ordered HgS₀.₅Se₀.₅ (space group Cm) | Stillinger-Weber (force field) (remark: without LO-TO splitting) | highest phonon wavenumber at q = 0 (without LO–TO splitting) 339 cm-1